Calculated properties

Within anisotropic Eliashberg theory in r2SCAN, hcp Al (P6_3/mmc) is found to have a r2SCAN superconducting critical temperature from the anisotropic Eliashberg equations with any spin–orbit coupling (SOC) correction applied of 0.8 K.

Within r2SCAN, BaCu9Zn4 (I4/mcm) is found to have a crystal density of 7.87 g/cc, a signed distance to the hull of all other phases (positive above) of 2 meV/atom, an E_coh of 3.17 eV/atom and a DOS at EF of 0.35 per eV per atom.